| crystal | symmetry | case | functional | remark | result |
|---|---|---|---|---|---|
| Heusler ZrRu2Sn | - | (001) plane strained biaxially by -1% | r2SCAN | without LO-TO splitting | highest zone-center phonon 223 cm-1 |
| Sr3BAsO3 | P63/mmc | - | HSE06+BSE | - | binding energy of the lowest direct exciton 0.565 eV; energy of the lowest bright exciton 2.519 eV |
| La2PSb | R-3m | - | GAM | - | density of states within about 0.4 eV of the Fermi level 0.333 states/eV per atom |
| PbBi2ZrO6 | R3 | - | HLE17 | - | hole mass (harmonic mean over directions) 1.080 m_e |
| Ta2Re2S7Se | P3m1 | - | rVV10 | - | volume 19.6 Å³/atom |
| Sc2Ti3Ir | R-3m | - | r2SCAN | - | lowest optical phonon at the zone centre (negative if imaginary) 105.7 cm⁻¹ |
| Ag2HgBr2I2 | P1 | (010) plane strained biaxially by +0.75% | HSE06 | - | computed band gap 2.30 eV |
| CdZn5SSe5 | Cm | - | PBEsol | - | lowest optical phonon at the zone centre (negative if imaginary) 38.02 cm⁻¹ |